DFT-r2SCAN gives NiRu4Al5 in P3m1 a V/N of 14 A^3/atom.

r2SCAN+D3(BJ)-ATM gives tetragonal YCu2Sn2 in P4/nmm, No. 129 (+1% equibiaxial strain in (001)) an E(ε) − E(0) of 1.622 meV per atom and a mean in-plane stress (negative in compression) of 1.317 GPa.

DFT (LDA) predicts that tetragonal DyCuNiGe2 in I-4m2, No. 119 has a net magnetic moment μ of 1.0 Bohr magnetons per atom.

DFT-r2SCAN gives V3InN in Pm-3m a mass per unit volume of 7.239 g/cm³, an average nearest-neighbor distance ⟨d_NN⟩ of 2.173 Å, a unit-cell parameter a of 4.013 Å and an average distance from the V site to its 2 nearest neighbors of 2.006 Å.

DFT-r2SCAN predicts that Pb2CdZnSe4 in Pm has a V/N of 32 A^3/atom.

mBEEF gives trigonal Zr2SnS2Se4 in P3m1, No. 156 a theoretical E_g^dir of 1.158 eV.

SOGGA gives orthorhombic Y2FeC in Immm, No. 71 (+0.5% equibiaxial strain in (001)) a net magnetic moment μ of 0.2 Bohr magnetons per atom.

HSE12 predicts that Zr3TaGe2 in P-3m1 has a theoretical energy band gap of 0.0 eV.